Calculated properties

HSE run on Li2FeSiO4 (Pmn21), (120) surface plane, outermost layer Li, subsurface FeO, a half layer of O and LiO, from the bulk band edges finished: electron affinity χ = 0.89 eV
r²SCAN+rVV10 run on LaHBrCl (R3m) finished: lattice strain on going from bulk to free-standing monolayer = 0.0 %, layer-to-layer distance in the crystal = 6.70 angstrom, minimum interatomic separation between neighbouring layers = 3.79 angstrom
r²SCAN run on 4H-SiC, fluorine incorporated on the carbon sublattice next to a missing carbon atom (remark: at or just beyond a band edge in HSE06) finished: (+4/+3) charge transition level above the VBM = -0.36 eV
r²SCAN run on brezinaite (Cr3S4) (C2/m), (20-1) surface plane, outermost layer S, subsurface Cr finished: direction-averaged surface stress (tensile positive) = 1.2 N/m
HSE run on BaGe2 (Pnma), (100) surface, ending in Ba over Ge, from the bulk band edges finished: electron affinity χ = 2.44 eV
r²SCAN run on La2Ti4O11 (C2/c), (10-1) surface plane, outermost layer O, subsurface O and La, from the bulk band edges finished: electron affinity χ = 3.52 eV
HSE run on monoclinic HfO2, lutetium incorporated on the hafnium sublattice next to lutetium incorporated on the hafnium sublattice finished: metastable (-1/-2) charge transition level above the VBM = 0.83 eV, metastable (-1/-2) charge transition level below the CBM = 4.85 eV
r²SCAN run on Fe2Ga3 (P-3m1), (0001) surface plane, outermost layer Ga, subsurface Fe finished: m_loc of the uppermost Fe sites = 2.67 μ_B
r²SCAN+rVV10 with HSE06 band edges run on TlSbP2S6 (P21), oxygen incorporated on the sulfur sublattice, site 2a at 0.33 0.42 0.0 (remark: further charges may be stable) finished: (+1/0) charge transition level above the VBM = 0.13 eV, (+1/0) charge transition level below the CBM = 2.50 eV
r²SCAN run on La4Ga2O9 cuspidine, (010) surface plane, outermost layer 2 Ga, subsurface 2 O, a half layer of O, 2 O and 2 La finished: ESS − EV (filled surface states) = 0.35 eV, depth of empty surface states below the conduction band minimum = 0.66 eV, direction-averaged surface stress (tensile positive) = 0.5 N/m
r²SCAN run on Mg4ZrAg (P4/mmm), (100) surface plane, outermost layer Mg2Zr, subsurface Mg2Ag finished: E_vac − EF = 3.28 eV
r²SCAN+rVV10 run on Hg2TeS (P-4m2), (110) surface plane, outermost layer a half layer of Hg, subsurface TeS finished: γ_surf = 0.19 J m⁻²